InGaZnO₄ with an amorphous structure, Ga atom (bonded to 4 O; 3.29 Å from the defect) at an O vacancy (charge 0; the missing O was bonded to 2 In, 1 Ga and 1 Zn; nearest metals In at 1.8 Å, Zn at 1.9 Å, Ga at 2.2 Å, In at 2.7 Å and Zn at 3.2 Å); HSE06 on r2SCAN geometries (remark: such values missed their lab check; a learned potential made the glass); quadrupole interaction constant C_Q of the ⁷¹Ga nucleus 21.7 MHz